Simulation summary

1. InSc2S4 [Fd-3m]: r2SCAN meta-GGA intermediate-to-maximum principal plasma frequency ratio 1, solar absorptivity of a planar surface 76 %, visible light transmittance of a film 10 nm thick 86 %, −ε1/ε2 at 633 nm 0.00, reflectance at 633 nm 14 %, reflectance contrast between polarisations at 633 nm 0 points
2. PtPd2(1 0 3) slab [Pnma]: r2SCAN+rVV10 surface energy per unit area 2.15 J/m^2
3. Sc2AgTlTe4 [Cmcm]: HSE06 hybrid DFT calculated bandgap energy 0.83 eV
4. Ga4Au3NaS8 [P1]: r2SCANh (remark: without LO-TO splitting) maximum zone-center phonon frequency (no LO-TO splitting) 406 cm⁻¹
5. ordered Cd0.5Zn0.5WN2 [P-3m1]: r2SCAN+rVV10 mean atomic volume 10.5 Å^3/atom
6. MnMo2B2(1 1 1) slab [P4/mbm]: r2SCAN meta-GGA surface energy per unit area 3.38 J/m^2
7. Ba2RbGeO4F [I4/mcm]: HSE06 hybrid DFT calculated Eg^dir 5.97 eV
8. NiLi2GeO4 [P2/c]: r2SCAN meta-GGA mean atomic volume 8.7 Å^3/atom
9. MnTi2O6 [Pnnm]: HSE06, on the structure from r2SCAN high-frequency dielectric constant 6.71
10. Cu2Ba [P6/mmm]: r2SCAN meta-GGA enthalpy of formation 0.01 eV/atom
11. CsCuO2 [Cmcm], temperature: 600, bands: hse06, carriers: holes, doping: 19: AMSET without the carriers' screening of phonons (r2SCAN's bands fitted to HSE06's, with spin-orbit coupling) AMSET thermopower at 600 K for 10¹⁹ cm⁻³ hole doping 582 uV/K, AMSET-calculated p-type power factor maximized over carrier concentration at 600 K 2.0 μW/(cm K²), doping-optimised p-type AMSET power factor along the most favourable axis at 600 K 5.1 μW/(cm K²), ratio of the maximum p-type power factor along the best axis to the worst-axis power factor at the same carrier concentration (AMSET, 600 K) 12.4, p-type zT_max at 600 K for an assumed κ_lat 0.11
12. Ti2ScB4C(01-18) slab [R-3m]: r2SCAN meta-GGA work function φ 4.11 eV